DFT results

We ran DFT (LDA) on ordered LiTa0.5Nb0.5O3 [R3] (+1.5% shear strain between [11-20] and [0001]) and found that its m_e* is 1.12 m_e.

We ran DFT-PBE on ordered AlAs0.5Sb0.5 [P3m1] (-1% uniaxial strain along [0001]) (remark: doubtful: the gap is so narrow that the bands may be inverted) and found that its m_e* is 0.09 m_e.

When tetragonal ZrOS [P4/nmm] (+1% uniaxial strain along [110]) is calculated with DFT-PBEsol, the m_e* is 0.41 m_e.

We ran DFT-PBEsol on TiSiC2 [P63mc] and found that its m_e* is 0.36 m_e.

We ran DFT (LDA) on ordered Al1.5Ga0.5O3 [Cm] (-3% biaxial strain in the (010) plane) and found that its m_e* is 0.37 m_e.

We ran DFT-PBE on Zn2SnGeO6 [R3] and found that its m_e* is 0.19 m_e.

We ran DFT-r2SCAN on Na2O [Pnma] (+2% uniaxial strain along [100]) and found that its m_e* is 0.35 m_e.

When CdBe5Se6 [P3m1] is calculated with WC, the m_e* is 0.33 m_e.

When ordered Ge0.5Si0.5O2 [Fmmm] (at 12 GPa) is calculated with DFT-r2SCAN, the m_e* is 0.59 m_e.

When GeSi4 [R3m] (-0.75% biaxial strain in the (0001) plane) is calculated with DFT-PBEsol, the m_e* is 0.26 m_e.

We ran DFT-PBEsol on Na2Li2OI2 [I4/mmm] and found that its m_e* is 0.30 m_e.

We ran DFT-PBE on tetrarooseveltite (BiAsO4) (+2% biaxial strain in the (001) plane) and found that its m_e* is 0.56 m_e.

When SnGe2N4 [Imma] (-1% biaxial strain in the (001) plane) is calculated with DFT (LDA), the m_e* is 0.17 m_e.

When ScCu3Se3 [R-3] is calculated with DFT-PBEsol, the m_e* is 0.90 m_e.

We ran PBE+D3(BJ) on ordered Ge0.5Si0.5C [P-6m2] (+0.5% uniaxial strain along [0001]) and found that its m_e* is 0.40 m_e.

When MgGeO3 [Cm] (+0.5% uniaxial strain along [100]) is calculated with DFT-PBEsol (remark: doubtful: the gap is so narrow that the bands may be inverted), the m_e* is 0.23 m_e.

We ran DFT-PBEsol on KLiTaNbSe6 [R3] and found that its m_e* is 0.44 m_e.

We ran DFT-PBEsol on ordered PbS0.5Te0.5 [Pm] and found that its m_e* is 0.54 m_e.

We ran DFT-PBEsol on Y2HfTiO7 [Cm] (remark: doubtful) and found that its m_e* is 3.72 m_e.

When BiScAl2O6 [I-42m] (at 4 GPa) is calculated with DFT-PBEsol, the m_e* is 0.30 m_e.

We ran PBE+D3(BJ) on ordered Sn0.5Ge0.25Si0.25O2 [Pm] (+0.5% biaxial strain in the (001) plane) and found that its m_e* is 0.20 m_e.

When Ba2HgB2O6 [R-3m] (at 7.5 GPa) is calculated with mBJ, the m_e* is 0.50 m_e.

When tetragonal BaO2 [I4/mmm] (-1.5% uniaxial strain along [110]) is calculated with DFT-PBE, the m_e* is 0.59 m_e.

When a sheet of In2ClBr is calculated with DFT-PBEsol, the m_e* is 0.30 m_e.